Zn at the In position in ordered In0.5Ga0.5S (P63mc) (substituted fraction x = 1/8) was studied in PBE+D3(BJ) (remark: doubtful: the moment doesn't fit the electron count, so bands are partly filled on this k-mesh), where its calculated maximum gap around the Fermi energy equals 0.738 eV and its calculated ε(lowest unoccupied) − ε(highest occupied) equals 0.000 eV.
Within HSE06@PBE, B at the Si position (site 2 of 2) in ordered Ge0.25Si0.75O2 (P-4) (substituted fraction x = 1/6) is found to have a calculated maximum gap around the Fermi energy of 4.481 eV, a calculated ε(lowest unoccupied) − ε(highest occupied) of 1.957 eV, a net spin magnetic moment per cell of 1 Bohr magnetons and a maximum site-projected spin moment of 0.270 Bohr magnetons.
Al at the Ge position (site 3 of 3) in ordered Ge1.5Si1.5N4 (Pm) (doped with 16.7% aluminum) was studied in HSE03, where its calculated maximum gap around the Fermi energy equals 3.732 eV, its calculated ε(lowest unoccupied) − ε(highest occupied) equals 0.000 eV and its maximum site-projected spin moment equals 0.258 Bohr magnetons.
Within HSE, a neutral Sb vacancy (next to 6 Te) in a sheet of Sb2SeTe2 (35-atom cell) is found to have a calculated maximum gap around the Fermi energy of 1.062 eV, a calculated ε(lowest unoccupied) − ε(highest occupied) of 0.153 eV and a maximum site-projected spin moment of 0.227 Bohr magnetons.
A neutral Se-on-Hf antisite in a sheet of HfZrTiSe6 (36-atom cell) was studied in GGA-PBEsol, where its calculated maximum gap around the Fermi energy equals 0.349 eV and its calculated ε(lowest unoccupied) − ε(highest occupied) equals 0.349 eV.
Within DFT-LDA, Li at the Be position in beryllium oxide (BeO) (P42/mnm) (substituted fraction x = 1/16) (remark: doubtful: the moment doesn't fit the electron count, so bands are partly filled on this k-mesh) is found to have a calculated maximum gap around the Fermi energy of 6.935 eV and a calculated ε(lowest unoccupied) − ε(highest occupied) of 0.000 eV. When undoped BeO (P63mc) is measured, the band gap is 10.6 eV.
A neutral vacancy on the Li sublattice (5-fold site) in Ag1 F5 Li4 (C2/m) (30 atoms/cell) was studied in PBE0, where its calculated maximum gap around the Fermi energy equals 4.039 eV, its calculated ε(lowest unoccupied) − ε(highest occupied) equals 1.075 eV, its net spin magnetic moment per cell equals 1 Bohr magnetons and its maximum site-projected spin moment equals 0.299 Bohr magnetons.
P at the S position in a sheet of Al4 S1 Se1 Te2 (substituted fraction x = 1/4) was studied in PBE+rVV10L, where its calculated maximum gap around the Fermi energy equals 1.207 eV and its calculated ε(lowest unoccupied) − ε(highest occupied) equals 0.000 eV.